Computed values

In4Y3Sr [P4/mmm, No. 123], neutral Y on the In site, 32-atom cell, chemical potentials of the pure elements by optB88-vdW (remark: doubtful: it includes the strain energy of another functional's geometry) => defect formation energy 1.23 eV
FeLaSi2 [P21/m, No. 11], neutral B interstitial defect, 32-atom cell, chemical potentials of the pure elements by LDA (remark: doubtful: it includes the strain energy of another functional's geometry) => defect formation energy 1.61 eV